First-principles data

According to r2SCAN+rVV10, the etch step (*O)SiF3 + Cl2(g) → *OCl + SiClF3(g) (Cl2 breaking the last Si-O back bond; once the site has reacted with 2 HF) on amorphous-phase SiO₂, θ(F) = 4.1 nm⁻² (one Si at the site coordinated before the step to F at 1.56, 1.57 and 1.57 Å and O at 1.60 Å, 1.45 nm² simulation cell) (remark: one patch of a glass that a learned potential made; one site of one small amorphous model; the surface is metastable, as it has a lower form) has a r(O–Cl) for the newly formed bond, product of 1.68 Å.